First-principles data

ZnCd3Hg2S6 [No. 1]
functional: vdW-DF3-opt1
remark: doubtful: it includes the strain energy of another functional's geometry
energy of mixing from Cd2HgS3 and Zn2HgS3 in the Cmc21 structure: 3.429 meV/atom